BaNi2P2 [I4/mmm, No. 139]
functional: a calculation of the electrons' pair interaction (RPA screening on LDA's bands, with Morel-Anderson retardation)
Coulomb pseudopotential μ* for a phonon energy of 25 meV: 0.11

ScTc2 [Fd-3m, No. 227]
functional: a calculation of the electrons' pair interaction (RPA screening on LDA's bands, with Morel-Anderson retardation)
Coulomb pseudopotential μ* for a phonon energy of 25 meV: 0.11

YScSe2 [R-3m, No. 166]
functional: a calculation of the electrons' pair interaction (RPA screening on LDA's bands, with Morel-Anderson retardation)
Coulomb pseudopotential μ* for a phonon energy of 25 meV: 0.11

ordered Ba0.5Sr0.5Ga [Amm2, No. 38]
functional: a calculation of the electrons' pair interaction (RPA screening on LDA's bands, with Morel-Anderson retardation)
Coulomb pseudopotential μ* for a phonon energy of 25 meV: 0.19